{"compound": "tetragonal Pt₂Si", "space_group": "I4/mmm", "system": "in tension along [100], other stresses relaxed", "method": "DFT-r2SCAN", "initial modulus of elasticity [GPa]": 147}
{"compound": "tetragonal TaAl₃", "space_group": "I4/mmm", "system": "D022 structure, in compression along [100], other stresses relaxed", "method": "DFT-r2SCAN", "initial modulus of elasticity [GPa]": 227}